Computed values

HfCoAs (Pnma), r2SCAN structure, axes b < a < c | r2SCAN + SOC (remark: its Fermi surface is small, so slight doping could change this greatly) | areal ballistic conductance for transport normal to the (111) plane: 0.0420 ×10¹⁵ S/m²
reaction of Si(OH)$_{3}$–OSi(OH)$_{3}$ (model compound for SiO$_{2}$) with HF and the H$_{3}$O⁺ ion that cleaves the Si–O linkage in water, 3 extra explicit H2O, [preassociated etchant] = 1 M, associative mechanism | DLPNO-CCSD(T)/CBS//B3LYP-D4 plus ωB97M-V/SMD solvation (remark: this method missed its lab check) | activation free energy at 25 °C (largest rise from the reactants or any earlier minimum): 66.4 kJ/mol | log₁₀(k$_{TST}$/s⁻¹) per bond (25 °C, [preassociated etchant] = 1 M): 1.2
SiO$_{2}$ (amorphous, 4.1 surface F per nm²), reaction BuSH → SBu* + H* (by S-H scission, opening one of the surface's Si-O bonds; BuSH = butanethiol), 1.45 nm² periodic slab, gas held at 10 Pa | transition-state theory on optB88-vdW//r2SCAN+rVV10 (remark: r2SCAN+rVV10 missed its lab check on sticking probabilities; an unconfirmed saddle; one patch of a glass that a learned potential made; the product can fall back, so it assumes a further step that takes 1 s; the slab has a lower form; with estimated vibrations) | lg(r$_{net}$ / s⁻¹) per site, competing pathways excluded, T = 150 °C: -11.8 | lg(r$_{net}$ / s⁻¹) per site, competing pathways excluded, T = 250 °C: -11.1 | lg(r$_{net}$ / s⁻¹) per site, competing pathways excluded, T = 350 °C: -11.4 | lg(r$_{net}$ / s⁻¹) per site, competing pathways excluded, T = 450 °C: -11.6
Cl⁻ production by DEA to gas-phase MoH$_{2}$Cl with MoH$_{2}$ as the neutral fragment | ωB97M-V//ωB97X-D3(BJ) (remark: not checked against measurements) | thermochemical threshold E$_{th}$(0 K): 0.39 eV
near-interface oxygen vacancy in a-HfO$_{2}$/a-InGaZnO$_{4}$, at a depth of 0.0 Å in amorphous HfO$_{2}$ from interface 1, with 2 Hf, 1 In and 1 Zn nearest neighbors | HISS (remark: one site in one model; one charge is only metastable; includes a wider rearrangement of the stack; not converged with the cell's size; a lower structure may be missing; the same calculation in HSE06 missed its lab check) | (+2/+1) charge transition level above the a-InGaZnO$_{4}$ VBM: 4.88 eV | (+2/0) charge transition level above the a-InGaZnO$_{4}$ VBM: 4.09 eV
ZnInGaO$_{4}$ (indium gallium zinc oxide) (R3m), silver at an interstitial site (Ag$_{\mathrm{i}}$), growth conditions chosen to minimise the dopant's formation energy, Ag chemical potential 0 eV referenced to the element | r2SCAN with HSE06 band edges + a hydrogenic model with r2SCAN's band mass (remark: a lower state may be missing; not checked against measurements) | formation energy at the VBM for charge state 0: 4.20 eV
β-Ga2O3 (C2/m), Zn on Ga's site, tetrahedral Ga site, charge -1, no free-carrier scattering, 1e20 defects/cm³, axes b < c < a | HSE06 (partly with r2SCAN force constants) + T-matrix and Boltzmann transport (remark: the same calculation in r2SCAN missed its lab check on dopants that give free carriers; the defect's scattering is probably a little low) | lattice thermal conductivity κ$_{lat}$ in the [100] direction at room temperature: 11.8 W/mK | b-axis lattice thermal conductivity κ$_{lat}$ at room temperature: 18.8 W/mK | lattice contribution to the thermal conductivity normal to both the a and b axes at room temperature: 15.8 W/mK
HfF$_{4}$(100) with a single HfF$_{4}$ unit added, reaction Hf* + F* + Al(CH3)3(g) → Hf(CH3)* + AlF(CH3)2(g) at the added Hf atom (originally bonded to 6 F), 1.52 nm² supercell | ωB97M-V//r2SCAN+rVV10 (remark: not checked against measurements) | reaction energy of the ligand's uptake: 0.18 eV